Simulation summary

amorphous 1:3:6 indium-gallium-zinc oxide, O atom (neighbours Ga at 1.86 Å (which has 4 O), Ga at 1.88 Å (4 O), Zn at 1.90 Å (4 O)), defect-free, quenched sample 5, 1 eV broadening, energy scale calibrated to ZnO's measured peak by r2SCAN with half a core hole (remark: not checked against measurements; a learned potential made the glass) => O K-edge XAS peak cross-section (1st of 2 peaks) 1.39 Mb, O K-edge absorption cross section at the 2nd of 2 peaks 0.47 Mb
amorphous In-Zn oxide (In:Zn = 1:2), O atom (neighbours Zn at 2.02 Å (which has 4 O), Zn at 2.02 Å (4 O), Zn at 2.05 Å (4 O), In at 2.15 Å (5 O); 1.66 Å from the defect) at an O vacancy (charge +2; the missing O was bonded to 1 In and 3 Zn; nearest metals Zn at 1.8 Å, In at 2.5 Å, Zn at 2.5 Å, Zn at 2.6 Å and In at 3.3 Å), 1 eV broadening, energy scale calibrated to ZnO's measured peak by r2SCAN with half a core hole (remark: not checked against measurements; a learned potential made the glass; includes a lasting rearrangement of the glass) => O K-edge XAS peak cross-section (1st of 3 peaks) 0.98 Mb, O K-edge absorption cross section at the 2nd of 3 peaks 1.01 Mb, maximum cross-section of the 3rd of 3 peaks in the O K-edge absorption spectrum 0.45 Mb
amorphous 2:3:1 indium-gallium-zinc oxide, O atom (neighbours In at 2.09 Å (which has 5 O), In at 2.09 Å (5 O), Ga at 2.09 Å (6 O)), defect-free, quenched sample 4, 1 eV broadening, energy scale calibrated to ZnO's measured peak by LAK with a full core hole on r2SCAN geometries (remark: not checked against measurements; a learned potential made the glass) => O K-edge XAS peak cross-section (1st of 4 peaks) 0.75 Mb, O K-edge absorption cross section at the 2nd of 4 peaks 1.01 Mb, maximum cross-section of the 3rd of 4 peaks in the O K-edge absorption spectrum 0.58 Mb, maximum cross-section of the 4th of 4 peaks in the O K-edge absorption spectrum 0.42 Mb
amorphous indium zinc oxide with an atomic In:Zn ratio of 1:5, O atom (neighbours Zn at 1.96 Å (which has 4 O), Zn at 1.98 Å (4 O), Zn at 2.06 Å (5 O), In at 2.23 Å (6 O)), defect-free, quenched sample 3, 1 eV broadening, energy scale calibrated to ZnO's measured peak by r2SCAN with half a core hole (remark: not checked against measurements; a learned potential made the glass) => O K-edge XAS peak cross-section (1st of 2 peaks) 0.95 Mb, O K-edge absorption cross section at the 2nd of 2 peaks 1.29 Mb